First-principles data

Formula, Symmetry, Case, Method, Remark, Result
Cu cluster with 6 atoms on Ti(0001), -, no chemical reaction with the support, r2SCAN+rVV10, this method missed its lab check; the slab's magnetism may be an artefact, energy of the heaped or upright form less the flat-lying form 1.27 eV
amorphous SiO₂ with 4.1×10¹⁴ OH/cm², -, "HfCl4 adsorbed on a full inhibitor layer of 1,3-diisopropylimidazol-2-ylidene (bound by IiPr + H* → C9H17N2*; 0.7 per nm²), supercell area of 1.45 nm²", transition-state theory on r2SCAN+rVV10, not checked against measurements; one patch of a glass that a learned potential made; the slab has a lower form; with estimated vibrations, Arrhenius activation energy of molecular desorption (250 °C) 2.53 eV; log10 of the prefactor of molecular desorption in s⁻¹ (250 °C) 18.0; log10 of the rate constant of molecular desorption in s⁻¹ (150 °C) -12.2; log10 of the rate constant of molecular desorption in s⁻¹ (250 °C) -6.4; log10 of the rate constant of molecular desorption in s⁻¹ (350 °C) -2.5
amorphous InGaZnO4, -, "O atom (bonded to 2 In and 1 Ga; 3.15 Å from the defect) at an O vacancy holding one H (charge +1; as H on metal; the missing O was bonded to 1 In and 3 Zn; nearest metals Zn at 1.8 Å, Zn at 2.0 Å, In at 2.2 Å, Zn at 2.6 Å and Ga at 3.3 Å)", r²SCAN, "not checked against measurements; a learned potential made the glass; without the cell's charged background, about 0.2 eV higher per unit of positive charge; with the core hole its sign may differ", initial-state O 1s binding-energy shift (relative to its element's mean in the defect-free film) 0.12 eV; initial-state O 1s binding-energy shift (relative to the same atom without the defect) 0.09 eV
CH2C(O)CHC(CH2)O adsorbed on Rh(111) precovered with 6.0 CO per nm², -, 1.01 nm² cell, rev-vdW-DF2, -, shortest bond from adsorbate C to surface Rh 2.13 Å; shortest bond from adsorbate O to surface Rh 2.05 Å; longest C-C bond length within the adsorbate 1.47 Å; longest C-O bond length within the adsorbate 1.32 Å
gaseous SnH2(OH2), -, -, PBE0-D3(BJ), -, dipole moment 2.52 D; HOMO energy -6.05 eV; calculated HOMO-LUMO gap 4.35 eV; zero-point energy 93.7 kJ/mol; standard entropy at 298 K 304 J/(mol K); harmonic wavenumber of the strongest infrared band 1662 cm-1
breakup of the free negative ion NbCl₅(AsH₃)⁻ into NbCl₄(AsH₃) and Cl⁻ fragments, -, -, ωB97M-V//ωB97X-D3(BJ), not checked against measurements, dissociation energy at 0 K 2.44 eV
reactant complex of the gas-phase reaction H2O + Si(OH)3(Si(OH)3) → SiH(OH)3 + Si(OH)4, -, "singlet; second reactant: a molecular model of an oxygen vacancy, which is an Si-Si bond; surface modeled: silica", PBE0-D3(BJ)//ωB97X-D3(BJ), not checked against measurements, enthalpy at 298 K relative to the separated reactants -41.7 kJ/mol
amorphous indium gallium zinc oxide (In:Ga:Zn = 1:4:1 in atomic ratio) with interstitial hydrogen, -, "charge +1 (hydroxyl), O–Zn bond lengths 1.90 and 1.95 Å, O–Ga 2.26 Å, H to next O 1.58 Å", r²SCAN, a learned potential made the glass; this method's wavenumbers just missed their lab check, harmonic O-H stretch wavenumber 2920 cm-1; O-H bond length 1.005 Å; Bader charge of H 0.63 e
zinc-blende Ge₀.₅Si₀.₅, "F4̄3m, no. 216", "Er_Si center, ordered model, q = +1, Er relaxed off-site", r²SCAN, "rough, as its electronic state depends on the k-points; sensitive to a small gap between the defect's levels", on-site force constant of Er (softest direction) 4.5 eV/Å²; on-site force constant of Er (intermediate direction) 6.9 eV/Å²; on-site force constant of Er (stiffest direction) 14.3 eV/Å²
wurtzite aluminum nitride, "P6₃mc, no. 186", "Pd_Al center, chemical potentials referenced to the elemental phases", HSE, a hybrid suits this metal reservoir poorly; not checked against measurements, formation energy with Fermi level in mid gap 6.96 eV; most stable charge with Fermi level in mid gap -1 e; formation energy with Fermi level at valence band top (charge +2) 5.99 eV; formation energy with Fermi level at valence band top (charge +1) 6.14 eV; formation energy with Fermi level at valence band top (charge 0) 7.28 eV; formation energy with Fermi level at valence band top (charge -1) 9.76 eV
clean (111) surface of iridium, -, "surface Ir atom (bonded to 9 Ir, and to 2 C of the adsorbate; 0.2 Å above the adsorbate-free surface's top heavy atom) beside intact adsorbed CpH, 0.98 nm⁻² coverage", r2SCAN+rVV10, -, shortest bond length Ir-Ir 2.70 Å; longest bond length Ir-Ir 2.81 Å; shortest bond length Ir-C (to the adsorbate) 2.17 Å; longest bond length Ir-C (to the adsorbate) 2.28 Å
t-ZrO₂:Ga (P42/nmc) with 12.5% Ga on the cation sublattice and 3.12% charge-compensating V_O on the O sublattice, -, "-2% biaxial strain relative to the polar phase's (001) plane, lowest-energy orientation for this phase, one Zr₂₈Ga₄O₆₂ SQS cell", r²SCAN, "not checked against measurements; the tetragonal cell is distorted, and is tetragonal only on average", mean optical permittivity 4.94
clean (0001) surface of ruthenium, -, "N atom (bonded to 2 C and Si, and to Ru of the surface) of intact adsorbed trimethyl(pyrrolidino)silane, 0.99 nm⁻² coverage", RPBE ΔSCF on r2SCAN+rVV10 geometries, not checked against measurements, "core-level N 1s binding-energy shift (relative to N bonded to 2 C and Si in gaseous SiMe3(NC4H8), after adding the adsorbate-free surface's work function) 0.63 eV"
bare Mo(110) versus amorphous SiO2 with 4.1 OH per nm², -, "initial uptake of bis(cyclopentadienyl)dihydridomolybdenum after the inhibitor bis(dimethylamino)dimethylsilane (100 Pa; a layer with a one-molecule gap in each cell wherever it stays), precursor at 10 Pa", transition-state theory on r2SCAN+rVV10 (no better than guessing on published processes), "this method missed its lab check on sticking probabilities; first steps on ideal surfaces, not a film's selectivity; one patch of a glass that a learned potential made; the slab has a lower form; this approach missed its lab check on selectivity; uptake on Mo(110) may be too high; uptake on SiO2 is rough", log10 of the uptake rate on Mo(110) over that on SiO2 (150 °C) 27.8; log10 of the uptake rate on Mo(110) over that on SiO2 (250 °C) 23.3; log10 of the uptake rate on Mo(110) over that on SiO2 (350 °C) 20.2
P42/nmc ZrO₂ containing 3.12 cation% Si and non-compensating O vacancies on 1.56% of the O sublattice, -, "σ = 0, single SQS configuration, Zr₃₁SiO₆₃", GGA-PBEsol, not checked against measurements, shortest edge of the pseudocubic cell 5.061 Å; middle edge of the pseudocubic cell 5.061 Å; longest edge of the pseudocubic cell 5.152 Å
amorphous indium gallium zinc oxide (In:Ga:Zn = 1:3:6 in atomic ratio) with interstitial hydrogen, -, "simulation cell of 154 atoms, sample ID 5, Fermi level at the conduction band bottom, energies vs. ½H₂", HSE, a learned potential made the glass; not checked against measurements, "formation energy at the most stable site (charge +1) -0.84 eV; formation energy at the most stable site (charge -1, counting only the hydride at -1) 0.54 eV"
monoclinic zirconium dioxide, "P2₁/c, no. 14", "Zrᵢ center, charge -1, spin 1/2, about C1 symmetry, nucleus: Zr with 6 O at 2.13 to 2.48 Å and 2 Zr at 2.63 to 2.67 Å, part of the defect, 2.67 Å from the atom with the most spin", PBEsol on HSE06 geometries, -, net spin on the atom (in its Voronoi cell) 0.206 electrons
gas-phase dissociative ionization e⁻ + SnCl3(dmae) → SnCl2(dmae) + Cl⁺ + 2 e⁻, -, dmae: 2-dimethylaminoethoxo, ωB97M-V//ωB97X-D3(BJ), not checked against measurements, thermochemical threshold energy at 0 K 16.60 eV
zero-bias junction of FE ZrO₂(001) (Pca2_1) with N-terminated MoN(0001) on both sides, -, "8 cation planes thick, NiAs-type MoN strained to fit the film, abrupt single-domain model, polarization counted from cubic fluorite, at the interface that the polarization points toward", r2SCAN+rVV10, not checked against measurements; the electrode is strained by up to 7.6%; an electrode reconstructed; the film reconstructed here, areal density of contacts from the film's Zr to the electrode's Mo 22.5 per nm²; shortest length of contacts from the film's Zr to the electrode's Mo 3.23 Å; mean length of contacts from the film's Zr to the electrode's Mo 3.55 Å
"SiGe:In (F-43m, N_In = 2.2×10²⁰ cm⁻³, 0.926% of Ge sites)", -, "periodically doped ordered alloy, neutral impurities, r2SCAN cell parameters from before doping, excluding SOC", TASK on r2SCAN geometries, not checked against measurements, energy of the conduction valley at L relative to the band edge (undoped host) 0.541 eV; change on doping in the energy of the conduction valley at L relative to the band edge 0.004 eV
bare tungsten(110), -, "reaction Hf(OiPr)4 → Hf(OiPr)3* + OiPr* (Hf(OiPr)4 = tetraisopropoxohafnium) at a full inhibitor layer of bis(dimethylamino)dimethylsilane (bound by SiMe2(NMe2)2 → SiC4H12N* + C2H6N*; 1.3 per nm²), less one molecule per cell,, 1.48 nm² slab cell, gas phase at 10 Pa", transition-state theory on rev-vdW-DF2//r2SCAN+rVV10, "not checked against measurements; the product can fall back, so it assumes a further step that takes 1 s; with estimated vibrations", "log10 of the net rate per site in s⁻¹, ignoring competing reactions (150 °C) -3.6; log10 of the net rate per site in s⁻¹, ignoring competing reactions (250 °C) -2.9; log10 of the net rate per site in s⁻¹, ignoring competing reactions (350 °C) -2.5"
surface step TaI₅* + AlCl₃* → AlCl₃I* + TaI₄* on the aluminum-terminated (110) face of Al₃Ta, -, -, harmonic transition-state theory on RPBE//rev-vdW-DF2, "close to its periodic image, so may depend on the cell's size; further bonds break past the saddle", "log10 of the forward rate constant in s⁻¹ (200 °C, per site at unit coverages) 1.9; log10 of the forward rate constant in s⁻¹ (300 °C, per site at unit coverages) 3.6; log10 of the forward rate constant in s⁻¹ (400 °C, per site at unit coverages) 4.9; log10 of the backward rate constant in s⁻¹ (300 °C, per site at unit coverages) -1.3"
"Si(100)-(2×1), with one H on each dimer atom", -, "etch step (*O)2(*SiH)SiH + F2(g) → (*O)(*SiH)SiHF + *OF (F2 breaking the Si-O back bond; O inserted in two of its back bonds), 1.18 nm² cell", rev-vdW-DF2//r2SCAN+rVV10, not checked against measurements, reaction energy (from the separated reactants to the product) -1.83 eV
gaseous Hf(NH2)(OMe)3, -, -, PBE0-D3(BJ), -, dipole moment 0.33 D; HOMO energy -6.78 eV; calculated HOMO-LUMO gap 6.45 eV; zero-point energy 388.9 kJ/mol; standard entropy at 298 K 527 J/(mol K); harmonic wavenumber of the strongest infrared band 1224 cm-1
"Al/GaSe monolayer with one upper-face Se monovacancy (one Al atom, no substrate)", -, -, RPBE on r2SCAN+rVV10 geometries, not checked against measurements; may not be converged; a lower state that displaces an atom of the sheet isn't counted, barrier to pass through the sheet from its deepest site 1.61 eV
ZrO₂ with the monoclinic P21/c structure and dual cation substitution by Sr (3.12%) and W (3.12%), -, "σ = 0, single SQS configuration, Zr₃₀SrWO₆₄", GGA-PBEsol, -, mean static permittivity (at fixed strain) 21.5; lowest principal static permittivity (at fixed strain) 17.4; middle principal static permittivity (at fixed strain) 22.6; highest principal static permittivity (at fixed strain) 24.6
gaseous AlH2(hfac), -, "10 Pa in 100 Pa of N2, hfac: hexafluoroacetylacetonate", unimolecular rate theory on r2SCAN-D4//PBE0-D3(BJ), the same calculation in ωB97M-V missed its lab check on main-group rates, log10 of an upper bound on the total one-step unimolecular decomposition rate in s⁻¹ (100 °C) -20.3; log10 of an upper bound on the total one-step unimolecular decomposition rate in s⁻¹ (200 °C) -12.6; log10 of an upper bound on the total one-step unimolecular decomposition rate in s⁻¹ (300 °C) -7.5; log10 of an upper bound on the total one-step unimolecular decomposition rate in s⁻¹ (400 °C) -4.0; temperature at which an upper bound on the total one-step unimolecular decomposition rate reaches 0.01 s⁻¹ 470 °C
the first intermediate in the aqueous oxidation of the Ge-Si bond of GeHF2-SiH3 (a cluster model of SiGe) by H2O2, -, "3 further explicit waters, etchant at 1 mol/L, multistep oxidation; at this point: with the bond whole", ωB97M-V/SMD//B3LYP-D4, -, Ge-Si Wiberg bond order (bond to the leaving group) 0.51; intrinsic atomic orbital charge on the central Ge 0.81 e; intrinsic atomic orbital charge on the leaving Si 0.78 e
4H-silicon carbide, "P6₃mc, no. 186", "Pb_C center, 4H phase, 1×10^20 cm^-3 neutral defects on hexagonal C sites, average over crystal directions", HSE06 (partly with r2SCAN force constants) + T-matrix and Boltzmann transport, "the same calculation in r2SCAN missed its lab check; from a small supercell, whose images affect the defect strongly", lattice thermal conductivity at 300 K (with only the defect's mass change) 133 W/(m K); lattice thermal conductivity at 300 K (with only the defect's force-constant change) 283 W/(m K)
one Pt atom on free-standing monolayer 1H-MoSe2 with two neighbouring empty Se columns, -, where it lands, r2SCAN+rVV10, this method missed its lab check, distance from the sheet's mid-plane 1.19 Å
amorphous Si₃N₄ with 4.3×10¹⁴ cm⁻² NH₂ and 4.3×10¹⁴ cm⁻² NH, -, "HfCl4 adsorbed on a full inhibitor layer of acetic acid (bound by AcOH + NH2* → C2H3O2* + NH3; 4.3 per nm²), supercell area of 1.16 nm²", r2SCAN+rVV10, not checked against measurements; one patch of a glass that a learned potential made; the slab has a lower form, molecular adsorption energy (negative if bound) -1.80 eV
dissociative ionization of gas-phase GaH(PH₃) by electron impact to give Ga(PH₃)⁺ + H + 2e⁻, -, -, r2SCAN-D4//ωB97X-D3(BJ), not checked against measurements, thermochemical threshold energy at 0 K 8.26 eV